DFT results

Q: What does PBEsol give for Hf10SnO21 in P-1?
A: The average volume per atom is 11.8 Å^3/atom.